At the PBE+U level, Y2CuO4 in I4/mmm (on the lattice of Y2AuO4) (remark: doubtful) shows a density of states within about 0.2 eV of the Fermi level of 0.120 states/eV per atom. According to PBE, ordered MnSi0.25Ge0.75 in R3, no. 146 (+3% biaxial strain parallel to (11-20), zero out-of-plane strain) has a density of states within about 0.2 eV of the Fermi level of 0.462 states/eV per atom, a spin polarisation near the Fermi level of -31.38 %, a largest spin moment on one atom of 2.188 μB, an energy relative to the unstrained cell of 22.14 meV/atom and a mean in-plane stress, positive in tension of 8.726 GPa.